Simulation summary

crystal	symmetry	theory	remark	ΔE_mix vs. C2/m MgZr₂N and C2/m MgHf₂N [meV per atom]
Mg3Hf5ZrN3	Cm	HISS	doubtful	-1.376